crystal; space group; case; method; remark; result
CaCl8SrZn2; I-4; -; SOGGA; -; "harmonic mean of the directional hole effective masses 1.470 m0; enthalpy of mixing ΔH_mix from the I41/a end members SrZnCl4 and CaZnCl4 2.774 meV/atom"
Ga5InP3Sb3; P3m1; under 1 GPa pressure; PBEsol; -; lowest zone-center optical phonon frequency (negative if imaginary) 23.41 1/cm
MnPd2In; Fm-3m; -1.5% biaxial strain in the (001) plane; HSE06; -; calculated bandgap 0.00 eV
MoPt2Ta; Pmmm; -; MS1; doubtful: it includes the strain energy of another functional's geometry; enthalpy of formation -0.56 eV/atom
CaSc2Se4; I422; on the lattice of CaAl2Se4; r²SCAN; -; "lowest zone-center optical phonon frequency (negative if imaginary) 52.90 1/cm; one-third of the trace of the high-frequency dielectric tensor 6.713; direction-averaged n(0) 2.591"
AlPSi; R3m; -; PBEsol; -; "lowest zone-center optical phonon frequency (negative if imaginary) 86.98 1/cm; orientation-averaged phonon thermal conductivity at room temperature 63.87 W/m-K; lattice contribution to the thermal conductivity normal to the c axis at room temperature 68.46 W/m-K; lattice contribution to the c-axis thermal conductivity at room temperature 54.67 W/m-K; isotopically pure lattice thermal conductivity κ_pure at room temperature, averaged over x, y and z 64.56 W/m-K"
Cu2GeHgS2Te2; C2; under biaxial strain of +1% in the (010) plane; r²SCAN; -; "lattice constant a 12.65 Å; b-axis length 5.768 Å; c-axis lattice parameter 5.905 Å; ρ 6.179 g/cm3; mean nearest-neighbour (NN) spacing 2.410 Å; shortest Te–X distance (X in the first shell) 2.602 Å"
Ca2PtAu; Amm2; -; PBEsol; -; resistivity ρ at 300 K 8.2 μΩ-cm